DFT results

HSE06 hybrid DFT gives tetragonal (P42/nmc) Hf0.5Zr0.5O2 with Si on 3.12% of the cation sites and uncompensated vacancies on 1.56% of the O sites (stress-free, one quasi-random Zr16Hf15SiO63 cell) (remark: not checked against measurements) a shortest edge of the pseudocubic cell of 5.058 Å, a middle edge of the pseudocubic cell of 5.060 Å and a longest edge of the pseudocubic cell of 5.185 Å.

r2SCAN meta-GGA gives an O atom (bonded to 2 In and 1 Ga; 3.69 Å from the defect) at an O vacancy (charge +2; the missing O was bonded to 1 In and 2 Ga; nearest metals Ga at 2.3 Å, Ga at 2.3 Å, Ga at 2.6 Å, Ga at 2.8 Å and In at 3.1 Å) in a-In-Ga-O (cation ratio In:Ga = 1:1) (remark: such values missed their lab check; a learned potential made the glass) a quadrupole coupling C_Q of ¹⁷O of 4.21 MHz and a field-gradient asymmetry η of 0.25.

RPBE//rev-vdW-DF2 predicts that the reaction Hf(N(CH3)2)3N* → Hf(N(CH3)2)2N* + N(CH3)2* on Hf/N-terminated HfN(100) (remark: this method puts whole depositions too far uphill; the program warned about an electronic state) has a reaction energy (each species adsorbed separately) of 0.35 eV.

RPBE//rev-vdW-DF2 predicts that adsorbed Ru(CH3C(CH)C(CH2)CH3)(CO)3 on the (0001) surface of ruthenium (remark: the same calculation in rev-vdW-DF2 missed its lab check) has a formation energy (against Ru(s), CH4(g), H2O(g) and H2(g)) of 11.39 eV.

r²SCAN+rVV10//rev-vdW-DF2 predicts that the dissociation of adsorbed CH3CH2C(O)CHCCHCH into adsorbed CH3CH2C(O)CHCCHC and H on Ir(211) (remark: not checked against measurements) has a reaction energy (each species adsorbed separately) of -0.41 eV.

r²SCAN+rVV10 gives the reaction O-[C3H9Si]* + MoO2Br2 → O-MoO2Br* + [C3H9Si]Br at a full inhibitor layer of (dimethylamino)trimethylsilane (bound by SiMe3(NMe2) + H* → SiC3H9* + C2H7N; 2.8 per nm²), less one molecule per cell, on amorphous SiO2 surface bearing 4.1 OH groups per nm² (surface cell area 1.45 nm²) (remark: not checked against measurements; one patch of a glass that a learned potential made; the slab has a lower form) a transition-state energy (relative to the separated reactants) of 1.06 eV, an activation barrier (from the adsorbed state) of 1.61 eV, a reaction energy (from the separated reactants to the adsorbed products) of -0.28 eV and a reaction energy (from the separated reactants to the separated products) of 0.32 eV.

ωB97M-V//ωB97X-D3(BJ) gives the gas-phase ion-pair formation e⁻ + MeSH → CH3⁺ + SH⁻ + e⁻ (parent molecule: methanethiol) (remark: not checked against measurements) a thermochemical threshold energy at 0 K of 10.64 eV.

scalar-relativistic r²SCAN predicts that an isolated neutral Zn–Te atom pair (lowest-energy state found, classical scattering from the repulsive branch, Zn incident on Te at rest, as a function of laboratory energy) (remark: not checked against measurements) has a nuclear stopping cross section (at 151 eV) of 298 eV Å², a nuclear stopping cross section (at 454 eV) of 579 eV Å², a nuclear stopping cross section (at 1512 eV) of 1080 eV Å² and a nuclear stopping cross section (at 4537 eV) of 1710 eV Å².

binary-encounter-Bethe (BEB) theory on Hartree-Fock orbitals with an ωB97M-V threshold gives gaseous FeCpCl (name: chloro(cyclopentadienyl)iron) (remark: not checked against measurements; Hartree-Fock's electronic state may differ from DFT's) a peak total electron-impact ionization cross section of 16.3 Å² and an electron energy at the peak of the ionization cross section of 76 eV.

DD-PBE0 on HSE06 geometries predicts that a Ti atom occupying a Si lattice site paired with a N vacancy defect in beta-silicon nitride (charge -2, spin 1/2, on the N site with 3 Si at a mean 1.74 Å, about Cs symmetry, nucleus: Si with 4 N at 1.67 to 1.75 Å, 2.99 Å from the atom with the most spin, mean of 2 alike) has a net spin on the atom (in its Voronoi cell) of 0.003 electrons.

r²SCAN+rVV10 gives an O atom (bonded to C, and to Al of the surface; accepting an H bond from O) of intact adsorbed acetylacetone (enol) on adsorbate-free Al (111) facet (θ = 0.91 nm⁻²) a bond length O-C of 1.36 Å, a bond length O-Al (to the surface) of 1.81 Å, a hydrogen-bond length from H to its acceptor (accepted from O) of 1.80 Å and a height above the adsorbate-free surface's top heavy atom of 2.1 Å.

ωB97X-D3(BJ) gives gaseous HBr a dipole moment of 0.95 D.

r2SCAN meta-GGA predicts that O interstitial defect in amorphous Ga2O3 (site geometry at q = 0: peroxide, O(1)–Ga 1.95, 2.01 Å, O(2)–Ga 2.02, 2.13 Å, EF = EC, ½O2 reference) (remark: a learned potential made the glass; not checked against measurements, and a related check on crystals missed; a single hole may be bound too weakly; one site in one model) has a formation energy (charge -1) of 0.17 eV.

r²SCAN+rVV10 predicts that the reaction Si-N + H2 → Si-H + H-N of one molecule with one Si-N bond in hydrogenated amorphous silicon nitride (SiN:H) with 20% H (modelled as Si44N62H26) (mean over 3 typical bonds) (remark: barely checked against measurements; the glass is a bond-switching model; probably about 0.2 eV too low, to judge by coupled cluster on molecules; at some sites the attacked bond doesn't fully break) has a transition-state energy (relative to the free gas and the empty glass) of 2.51 eV and an activation barrier (from the molecule's lowest state beside the bond) of 2.32 eV.

r²SCAN+rVV10 gives the reaction Cl* + H* → HCl(g) (recombinative desorption) at neighbouring atoms of two dimers in one row (Ge-Cl and Ge-H) on otherwise H-terminated Si0.5Ge0.5(001)-(2×1), coherently strained to Si (−2.0% strain) (2.36 nm² supercell) (remark: not checked against measurements; a state with two lone dangling bonds may have a lower, spin-polarized form; one random arrangement of the alloy) a reaction energy (to the separated products) of 2.44 eV, a reaction energy (to the adsorbed products, before desorption) of 2.18 eV and a desorption energy of the gaseous product of 0.26 eV.

r²SCAN+rVV10//rev-vdW-DF2 predicts that CHOH on Si-terminated Mo5Si3(110) (remark: the same calculation in rev-vdW-DF2 missed its lab check) has a formation energy (against CH4(g), H2O(g) and H2(g)) of 1.55 eV.